LiScHf2N4 (lithium scandium hafnium nitride) [I-4m2] was studied in r2SCAN, at 300 K with vibrations, where its phonon-corrected volume V at room temperature from the r2SCAN meta-GGA equals 11.33 A^3/atom.